Simulation summary

According to PET-OMat-S (machine-learned potential), Ta2IrCo3 (R-3m) has an elastic tensor component C$_{44}$ of 122.7 GPa, a Voigt-Reuss-Hill Poisson ratio ν$_{VRH}$ of 0.288, a speed of sound (longitudinal, polycrystalline) of 5.205 km s⁻¹, a polycrystalline transverse sound velocity of 2.840 km s⁻¹ and a Debye temperature (elastic) of 395.8 K.
According to PET-OMAD-S (machine-learned potential), Ba$_4$AsBiO (I4mm) has an elastic tensor component C$_{44}$ of 14.51 GPa, a Voigt-Reuss-Hill Poisson ratio ν$_{VRH}$ of 0.295, a speed of sound (longitudinal, polycrystalline) of 3.020 km s⁻¹, a polycrystalline transverse sound velocity of 1.629 km s⁻¹ and a Debye temperature (elastic) of 166.0 K.
According to MACE-MPA-0 (machine-learned potential), ordered Mg$_{0.4}$Zn$_{0.6}$O (R3m) has an elastic tensor component C$_{44}$ of 38.03 GPa, a Voigt-Reuss-Hill Poisson ratio ν$_{VRH}$ of 0.342, a speed of sound (longitudinal, polycrystalline) of 6.494 km s⁻¹, a polycrystalline transverse sound velocity of 3.181 km s⁻¹ and a Debye temperature (elastic) of 460.4 K.
According to PET-OMat-S (machine-learned potential), Nb$_3$FeRh$_2$ (P4/mmm) has an elastic tensor component C$_{44}$ of 63.83 GPa, a Voigt-Reuss-Hill Poisson ratio ν$_{VRH}$ of 0.378, a speed of sound (longitudinal, polycrystalline) of 5.353 km s⁻¹, a polycrystalline transverse sound velocity of 2.369 km s⁻¹ and a Debye temperature (elastic) of 319.6 K.
At the PET-OMAD-S (machine-learned potential) level, Ta$_3$AlB$_8$ (P6/mmm) shows an elastic tensor component C$_{44}$ of 80.47 GPa, a Voigt-Reuss-Hill Poisson ratio ν$_{VRH}$ of 0.264, a speed of sound (longitudinal, polycrystalline) of 6.361 km s⁻¹, a polycrystalline transverse sound velocity of 3.604 km s⁻¹ and a Debye temperature (elastic) of 575.2 K.
According to PET-MAD-S 1.6 (machine-learned potential), CuMgAs (P63mc) has an elastic tensor component C$_{44}$ of 12.50 GPa and a Voigt-Reuss-Hill Poisson ratio ν$_{VRH}$ of 0.286.
According to PET-OMat-S (machine-learned potential), CaPdGa$_2$Sn (I4mm) has an elastic tensor component C$_{44}$ of 24.89 GPa, a Voigt-Reuss-Hill Poisson ratio ν$_{VRH}$ of 0.345, a speed of sound (longitudinal, polycrystalline) of 3.771 km s⁻¹, a polycrystalline transverse sound velocity of 1.835 km s⁻¹ and a Debye temperature (elastic) of 219.3 K.
At the PET-OMat-S (machine-learned potential) level, Al$_2$TaC$_3$ (P-3m1) shows an elastic tensor component C$_{44}$ of 77.47 GPa, a Voigt-Reuss-Hill Poisson ratio ν$_{VRH}$ of 0.278, a speed of sound (longitudinal, polycrystalline) of 7.066 km s⁻¹, a polycrystalline transverse sound velocity of 3.918 km s⁻¹ and a Debye temperature (elastic) of 595.7 K.
At the PET-OMAD-S (machine-learned potential) level, NaLiSe (P4/nmm) shows an elastic tensor component C$_{44}$ of 21.12 GPa, a Voigt-Reuss-Hill Poisson ratio ν$_{VRH}$ of 0.230, a speed of sound (longitudinal, polycrystalline) of 4.392 km s⁻¹, a polycrystalline transverse sound velocity of 2.600 km s⁻¹ and a Debye temperature (elastic) of 317.3 K.
According to PET-OMat-S (machine-learned potential), WAgPtNi (I-4m2) has an elastic tensor component C$_{44}$ of 87.87 GPa, a Voigt-Reuss-Hill Poisson ratio ν$_{VRH}$ of 0.394, a speed of sound (longitudinal, polycrystalline) of 4.279 km s⁻¹, a polycrystalline transverse sound velocity of 1.787 km s⁻¹ and a Debye temperature (elastic) of 245.6 K.
According to Stillinger-Weber (force field), Zn$_4$SSe$_2$Te (I-4) has an elastic tensor component C$_{44}$ of 38.85 GPa, a Voigt-Reuss-Hill Poisson ratio ν$_{VRH}$ of 0.309, a speed of sound (longitudinal, polycrystalline) of 4.853 km s⁻¹, a polycrystalline transverse sound velocity of 2.553 km s⁻¹ and a Debye temperature (elastic) of 296.6 K.
At the SevenNet-l3i5 (machine-learned potential) level, NaGaGeO4 (I-4) shows an elastic tensor component C$_{44}$ of 33.71 GPa, a Voigt-Reuss-Hill Poisson ratio ν$_{VRH}$ of 0.293, a speed of sound (longitudinal, polycrystalline) of 4.725 km s⁻¹, a polycrystalline transverse sound velocity of 2.556 km s⁻¹ and a Debye temperature (elastic) of 345.1 K.